First-principles data

| crystal | system | functional | remark | result |
|---|---|---|---|---|
| Co(CO)₃(NO)* → Co(CO)₃* + NO* on Co/Si-terminated CoSi₂(110) | - | RPBE//rev-vdW-DF2 | this method puts whole depositions too far uphill; a bond is so stretched that an adsorbate may be little more than its pieces; a ligand is bound by another atom than usual | Δ_rE for separately adsorbed species -0.86 eV |
| amorphous SrTiO3 | reaction Sr-O + H2 → Sr-H + H-O of one molecule with one Sr-O bond, at one 2.47 Å bond picked for a low product, with the attacked Sr bonded to 8 O, and the leaving O to 1 Ti and 2 Sr at angles of 102° and 117° to the bond | PBE0-D3(BJ) on r2SCAN+rVV10 geometries | the same calculation in r2SCAN+rVV10 missed its lab check on reaction energies; a learned potential made the glass; other bonds change too; the search is unsure in glasses with a metal; reducing the cations instead may be far more favourable; the attacked bond doesn't fully break | product-state energy with the free molecule plus empty glass as the zero of energy (negative = more stable) -0.14 eV |
| dissociation of adsorbed H₂O₂ into 2 adsorbed OH on Rh(111) with 9.9 preadsorbed CO per nm² | 1.01 nm² cell | rev-vdW-DF2 | not checked against measurements | Δ_rE for separately adsorbed species -2.16 eV |
| Si(111), with one H on each top Si atom | etch step (*Si)2SiI2 + I(g) → (*Si)SiI3 + *Si• (I• breaking the Si-Si back bond; once the site has reacted with 1 HI), 1.15 nm² cell | HSE06-D3(BJ)//r2SCAN+rVV10 with a CCSD(T) cluster correction | not checked against measurements; the path was followed in a higher electronic state; without the halogen atom's spin-orbit coupling | energy of the product relative to the separated reactants -0.23 eV |